Calculations on the adsorbed product of the step Hf-O-H* + SiH3(NiPr2) → Hf-O-SiH3* + HNiPr2 (earlier: HfCl4 binds at O-H and loses Cl as HCl, then H2O replaces the grafted group's Cl with OH, releasing HCl (three times)) on α-cristobalite SiO2(101) with 4.9 single silanols per nm² (coverage 0.61 per nm²) with r²SCAN on r²SCAN+rVV10 geometries (remark: the product may have lower forms) yield a vacuum level (VL) shift due to the adsorbate, referenced to the adsorbate-free surface of -0.28 eV.